DFT (r2SCAN) run on tetragonal BaMoS4 (barium molybdenum sulfide) (I4_1/a, #88), (001) surface, 12.2 Å slab finished: surface energy = 0.19 J/m2
DFT-PBEsol run on rhombohedral ScAlO3 (scandium aluminum oxide) (R3m, #160), (11-20) surface, 6.4 Å slab finished: electron affinity = 2.02 eV